{"formula": "TaGeSi", "sg": "#43", "case": "on the lattice of MoGeSi", "xc": "PBEsol+SOC", "DOS within ~0.2 eV of E_F [states/eV per atom]": 0.337}
{"formula": "Lu2S", "sg": "#129", "xc": "SG4", "volume [Å3/atom]": 22.6}